DFT results

alpha-gallium(III) nitride, B<sub>Ga</sub>-Fe<sub>Ga</sub>, charge 0, spin 5/2, about C1 symmetry, nucleus: Ga with 4 N at 1.95 to 1.96 Å, 3.21 Å from the atom with the most spin
functional: DD-PBE0 on HSE06 geometries
C<sub>Q</sub>(⁶⁹Ga): 3.61 MHz
N↑ − N↓ in the atom's Voronoi cell: 0.009 electrons

beta-Ga2O3 [C2/m], C on O's site next to Fe on Ga's site, charge +3, spin 2, on the Ga site with 6 O at a mean 2.00 Å and the O site with 3 Ga at a mean 1.87 Å, about Cs symmetry, nucleus: Ga with 3 O at 1.82 to 1.91 Å, 2.64 Å from the atom with the most spin, mean of 2 alike
functional: HSE06
C<sub>Q</sub>(⁶⁹Ga): -24.1 MHz
asymmetry parameter η: 0.78
N↑ − N↓ in the atom's Voronoi cell: 0.009 electrons
p contribution to the site's PAW-sphere spin magnetisation: 0.001 electrons
integrated d spin density inside the atomic PAW sphere: 0.001 electrons